## gaseous LuCl, name: lutetium monochloride
ωB97M-V without VV10//ωB97X-D3(BJ) results
dipole moment μ: 2.73 D

## gas-phase dipolar dissociation e⁻ + GaCl2(PH3) → GaCl2⁻ + PH3⁺ + e⁻
ωB97M-V//ωB97X-D3(BJ) results
remark: not checked against measurements
thermochemical threshold at 0 K: 7.14 eV